{"compound": "C DB (C3≡C•, central C on a top-layer Si site) near the SiO2/4H-SiC interface (polar faces, model 4)", "system": "0.9 Å into the 4H-SiC from interface 1, the Si face, (0001), of 4H-SiC against SiO2, total charge +1, reaction: C-H + H on an anion → bare C + H2", "method": "HISS", "remark": "one path at one site in one model; the same calculation in HSE06 missed its lab check", "energy of the transition state relative to the neutral dangling bond alone, H2 in the gas and a hole at the valence edge of 4H-SiC [eV]": -0.51, "energy of the final state relative to the neutral dangling bond alone, H2 in the gas and a hole at the valence edge of 4H-SiC [eV]": -1.56}